Computed values

[DFT (r2SCAN)] Na2ThAu2Se4 in C2/m (remark: doubtful: the gap is so narrow that the bands may be inverted): hole mass (harmonic mean over directions) = 0.213 m_e
[DFT (r2SCAN)] K3H2F in I4/mmm, No. 139: hole mass (harmonic mean over directions) = 1.501 m_e
[DFT (r2SCAN)] MgK2ZnH4F2 in I4/mmm: hole mass (harmonic mean over directions) = 0.555 m_e, highest zone-centre vibration of the computed cell = 1500 cm⁻¹
[DFT (r2SCAN)] Al5P2As2Sb in I-4m2, No. 119 (remark: doubtful): hole mass (harmonic mean over directions) = 0.408 m_e
[DFT (PBEsol)] Tl3IBr2 in Immm, No. 71 (remark: doubtful): hole mass (harmonic mean over directions) = 0.331 m_e
[DFT (r2SCAN)] Bi5SbO8S in P1: hole mass (harmonic mean over directions) = 2.067 m_e, shear modulus (Hill average) = 19.57 GPa, Young's modulus (Hill average) = 45.56 GPa, highest zone-centre vibration of the computed cell = 665.6 cm⁻¹, Poisson's ratio (Hill average) = 0.164, longitudinal speed of sound in a polycrystal = 2.511 km/s
[PBEsol+D3(BJ)] Zn2SiO4 in I-42m, No. 121: hole mass (harmonic mean over directions) = 1.774 m_e
[DFT (PBEsol)] SrLaAgSe3 in Cmcm, No. 63: hole mass (harmonic mean over directions) = 0.487 m_e
[hybrid DFT (HSE06)] Sr3VBiO8 in R3m, No. 160 (remark: doubtful): hole mass (harmonic mean over directions) = 6.643 m_e
[DFT (r2SCAN)] Mg2GeSiN4 in I-4 (remark: doubtful): hole mass (harmonic mean over directions) = 1.416 m_e
[WC] SrCO3 in Imm2, No. 44 (remark: doubtful): hole mass (harmonic mean over directions) = 3.609 m_e
[DFT (r2SCAN)] B5PAs2Sb2 in Imm2: hole mass (harmonic mean over directions) = 0.222 m_e
[DFT (r2SCAN)] Cs3KH4S4 in R3m, No. 160: hole mass (harmonic mean over directions) = 1.179 m_e, highest zone-centre vibration of the computed cell = 2664 cm⁻¹, energy of mixing from KHS and CsHS in the R3m structure = 17.42 meV/atom
[DFT (LDA)] MgCdSSe in P6_3mc, No. 186: hole mass (harmonic mean over directions) = 0.308 m_e
[BLYP] Be2SiCN4 in I2_12_12_1, No. 24: hole mass (harmonic mean over directions) = 1.417 m_e
[DFT (r2SCAN)] Ti2Pt2InSb in I-42d, No. 122: hole mass (harmonic mean over directions) = 0.755 m_e